Calculations on CsCNSe (Pnma, No. 62) with MACE-MPA-0 (machine-learned potential) yield a formation enthalpy of -0.4 eV/atom.

With r²SCAN+rVV10, we obtain for Ti4CoPd (P4/mmm, No. 123) (remark: doubtful: it includes the strain energy of another functional's geometry) a formation enthalpy of -0.4 eV/atom.

Calculations on Zr5Ta3Rh (Imm2) with DFT (PBEsol) yield a formation enthalpy of 0.0 eV/atom.

Calculations on Hf2CuGa2 (P4/mbm, No. 127) with DFT (r2SCAN) yield a formation enthalpy of -0.5 eV/atom.

With hybrid DFT (HSE06), we obtain for ordered Mg0.5Zn0.5Sc (P4mm, No. 99) (remark: doubtful: it includes the strain energy of another functional's geometry) a formation enthalpy of -0.1 eV/atom.

Calculations on In4Al3N7 (I-4m2, No. 119) with DFT (r2SCAN) yield a formation enthalpy of -0.7 eV/atom.

With DFT (r2SCAN), we obtain for CaBiSe2Br (C2/m, No. 12) a formation enthalpy of -1.4 eV/atom.

With DFT-LDA, we obtain for Ti2HgCl4 (C2/m) (remark: doubtful: it includes the strain energy of another functional's geometry) a formation enthalpy of -1.5 eV/atom.

Calculations on SnS2 (Fd-3m, No. 227) with PET-MAD-S 1.6 (machine-learned potential) yield a formation enthalpy of -0.5 eV/atom. In the lab, SnS2 (P-3m1) shows a formation enthalpy of -167 kJ/mol, or -0.577 eV/atom (298 K).

Calculations on Zr2Ni2In (Cmmm, No. 65) with SevenNet-l3i5 (machine-learned potential) yield a formation enthalpy of -0.5 eV/atom.

With r²SCAN+D3(BJ)-ATM, we obtain for TaNb5C3Se6 (Cm, No. 8) a formation enthalpy of -0.9 eV/atom.

With BEEF-vdW, we obtain for Cd2GeSiP4 (I-4, No. 82) a formation enthalpy of -0.1 eV/atom.